DFT results

Compound	Space group	Case	Method	Remark	Result
decomposition of surface-bound CHCHCH to surface-bound C2H2 and CH on aluminum-terminated NiAl(100)	-	-	RPBE//rev-vdW-DF2	not checked against measurements	reaction energy (each species adsorbed separately) 0.27 eV
CH3 adsorbed on Si-terminated NbSi2(10-12) precovered with 9.8 Si per nm²	-	1.53 nm² cell	rev-vdW-DF2	this method missed its lab check on clean surfaces	adsorption energy (negative if bound) -2.79 eV; change in adsorption energy from the clean surface (positive if weaker) -0.24 eV
α-tin(II) oxide	P4/nmm	substitutional vanadium on the Sn site	HSE06	-	distance from the V atom to its nearest neighbour, O (charge +1) 1.93 Å; displacement of the V atom from the lattice site (charge +1) 0.46 Å
extra tin atom in phosphosilicate glass with a 1:8 P-to-Si ratio	-	charge state q = +2, lowest-energy site per supercell, averaged over supercells	r2SCAN	the glass is a bond-switching model	Bader charge of Sn 1.55 e; net spin moment 0.0 μB
ordinary Ge-Ge bond near the interface between GeO2 and Ge(001) (model 2)	-	0.0 Å into the Ge from interface 1, total charge 0, reaction: Ge-Ge + H2 → Ge-H + H-Ge	HSE06	one path at one site in one model; not checked against measurements	forward barrier 2.19 eV; reverse barrier 1.69 eV; reaction energy (final less initial state) 0.50 eV
amorphous In-Ga oxide (In:Ga = 1:1)	-	O atom (bonded to 1 In and 2 Ga at 1.79 to 2.09 Å), defect-free, quenched sample 7	r2SCAN with semicore states	such values missed their lab check; a learned potential made the glass	quadrupole coupling C_Q of ¹⁷O 4.86 MHz
initially clean Ge(100)-p(2×2) with buckled dimers after adsorption of 12.5 S atoms per nm²	-	removal of one surface atom as GeS(g), in-plane supercell area: 1.28 nm2	r2SCAN+rVV10	not checked against measurements; a rebuilt layer, which a real surface needn't reach; an upper bound	removal energy (at the easiest site found, with any ligands taken from the surface) 2.67 eV
hydroxylated α-cristobalite SiO2(101) (single silanols, 4.9 OH/nm²)	-	loss peak (mostly the antisymmetric C-H stretch of CH3 bonded to N; the lower in wavenumber of 2 such) in the infrared difference spectrum (after less before, reacting groups only, field normal to the surface, 20 cm-1 line width) of the step O-Hf(C5H5)(NMe2)(OH)* + H2O → O-Hf(C5H5)(OH)2* + HNMe2 (earlier: HfCp(NMe2)3 binds at O-H and loses NMe2 as HNMe2, then H2O replaces the grafted group's NMe2 with OH, releasing HNMe2), slab model with a cell area of 1.6 nm²	r2SCAN+rVV10	not checked against measurements; the product may have lower forms	infrared intensity lost (per cell, as that of one line of the same height) 30 km/mol
amorphous In-Ga-Zn oxide (In:Ga:Zn = 2:1:3)	-	In atom (with a share of the trapped electrons; neighbours O at 2.10, 2.10 and 2.38 Å; nearest metal Zn at 2.64 Å; 1.61 Å from the defect) at an O vacancy (charge 0; the missing O was bonded to 2 In and 2 Zn; nearest metals In at 1.6 Å, Zn at 1.8 Å, In at 2.3 Å, Zn at 2.5 Å and Zn at 3.4 Å)	HSE06 ΔSCF on r2SCAN geometries	not checked against measurements; a learned potential made the glass	core-level In 3d binding-energy shift (relative to its element's mean in the defect-free film) -0.28 eV
bare molybdenum (110) substrate	-	band of the rock of CH3 bonded to Si (mixed with the rock of CH3 bonded to Mo and Si; the lower in wavenumber of 2 such; one mode per cell) at the reacting site after the step SiMe3(NMe2) → SiMe3* + NMe2*, slab model with a cell area of 1.1 nm²	r2SCAN+rVV10	the product may have lower forms	share of the named motion in the band 69 %
InP	F-43m	ordered alloy with Al on 1 of 8 In sites, neutral In7AlP8 cell of symmetry F-43m, in tension along [111], other stresses relaxed	r2SCAN	-	distance between the Al-P neighbours that the load stretches most (at 0% tensile strain) 2.419 Å; distance between the Al-P neighbours that the load stretches most (at 1% tensile strain) 2.434 Å; distance between the Al-P neighbours that the load stretches most (at 2.5% tensile strain) 2.458 Å; distance between the Al-P neighbours that the load stretches most (at 5% tensile strain) 2.503 Å; distance between the Al-P neighbours that the load stretches most (at 7.5% tensile strain) 2.559 Å; distance between the Al-P neighbours that the load stretches most (at 10% tensile strain) 2.625 Å
(10-10) face of AlN whose topmost Al atoms each carry one NH2 and whose topmost N atoms each carry one H	-	band of the Al-N stretch of NH2 bonded to Al and Hf (one mode per cell) at the reacting site after the step N-H* + Hf(NMe2)4 → N-Hf(NMe2)3* + HNMe2, slab model with a cell area of 0.9 nm²	r2SCAN+rVV10	the product may have lower forms	mean length of the stretching bonds 1.871 Å
decomposition of adsorbed CH3N(CH)CH to adsorbed CH3NCH and adsorbed CH on the Pt(111) surface	-	-	optB88-vdW//rev-vdW-DF2	the same calculation in rev-vdW-DF2 missed its lab check	activation barrier from the adsorbed reactant 1.09 eV
AlN (P63mc) with Se on 1.39% of the N sites (6.7×10²⁰ cm⁻³)	-	periodic array of neutral dopants, at the undoped r2SCAN lattice, site symmetry m, no spin-orbit coupling	r2SCAN	not checked against measurements	shift on doping of the lowest level into which the conduction band edge splits (majority spin) -1.068 eV; spectral weight of the lowest level into which the conduction band edge splits (majority spin) 12 %; shift on doping of the second-lowest level into which the conduction band edge splits (majority spin) 0.095 eV; spectral weight of the second-lowest level into which the conduction band edge splits (majority spin) 83 %
monoclinic gallium sesquioxide	-	Mg–Fe complex (Mg_Ga–Fe_Ga), +1 charge state, spin-3/2, at Ga sites with 6 and 6 O neighbors at average distances of 2.00 and 2.00 Å respectively, near-C1 symmetry	r2SCAN on HSE06 geometries	the ground state is unsure	net spin on all the Fe atoms 2.49 electrons; net spin on all the Ga atoms 0.02 electrons; net spin on all the Mg atoms 0.01 electrons; net spin on all the O atoms 0.48 electrons
bare θ-TaN(0001), ending in Ta	-	ordered monolayer of the phosphonic acid C12H27O3P (R-PO(OH)2 → RPO3H* + ½ H2, R = dodecyl), 3.36 molecules per nm², 1 per cell	BEEF-vdW on rev-vdW-DF2 geometries	not checked against measurements	work function of the uncoated surface 5.25 eV
a-In–Ga–Zn–O with cation ratio In:Ga:Zn = 1:3:6	-	O atom (bonded to 1 Ga and 2 Zn; 3.12 Å from the defect) at an O vacancy with one H 4.2 Å away (charge -1; as H on metal; the missing O was bonded to 1 Ga and 3 Zn; the metals nearest to the vacant site are Zn at 1.4 Å, Zn at 1.4 Å, Zn at 1.6 Å, Zn at 3.4 Å and Zn at 3.4 Å)	LAK on r2SCAN geometries	such values missed their lab check; a learned potential made the glass; metals trap two of the electrons, and in HSE06 such forms are almost never as stable as charge +1	quadrupole coupling C_Q of ¹⁷O 4.52 MHz
ordered In0.5Al0.5P	P-4m2	interstitial Fe, chemical potentials referenced to the elemental phases	rev-vdW-DF2 with HSE06 band edges	a lower state may be missing; not checked against measurements	formation energy with Fermi level in mid gap 2.22 eV; most stable charge with Fermi level in mid gap 1 e
zinc-blende Si0.5Ge0.5	-	substitutional Co on the Si site, chemically ordered alloy, defect charge -2, total spin 3/2, approximate point group Td	r2SCAN on HSE06 geometries	-	net spin on all the Co atoms 2.18 electrons; net spin on all the Ge atoms 0.45 electrons; net spin on all the Si atoms 0.37 electrons
near-interface interstitial H atom in the SiO2-on-GaN(1-100) stack	-	distance to interface 1 = 4.6 Å, in a-SiO2, CN(O) = 1 at q = +1, CN(Si) = 1 at q = -1	HISS	one site in one model; a metastable level in HSE06; its depth differs with its charge; the same calculation in HSE06 missed its lab check	transition level above valence band of GaN (0/-1) 3.24 eV
gas-phase dissociative electron attachment e⁻ + SeCl(NHtBu) → SeCl + NHtBu⁻	-	-	B2GP-PLYP-D3(BJ)//ωB97X-D3(BJ)	not checked against measurements	thermochemical threshold energy at 0 K 1.84 eV
ferroelectric orthorhombic hafnium(IV) oxide	-	interstitial Fe	r2SCAN with HSE06 band edges	a lower state may be missing; such peaks were too low in GaN	emission peak if radiative (electron capture at charge +3) 3.01 eV
fluorinated bixbyite In2O3(111), with 3.4 F per nm²	-	reaction In(NMe3)* + 3 F* → In vacancy + InF3(NMe3)(g) at a top In atom (originally bonded to 3 O and 3 F), 1.78 nm² cell	HSE06-D3(BJ)//r2SCAN+rVV10	not checked against measurements; a state may be metastable	desorption energy of the etch product 5.21 eV
TiAl	P4/mmm	Cl trapped at a vacancy of Ti, Cl next to 4 Ti and 4 Al, one Al atom moved from its own site to a site of Ti	r2SCAN	run without spin, though r2SCAN would give the crystal moments	Bader charge of Cl -1.02 e; Bader volume of Cl 19.0 Å³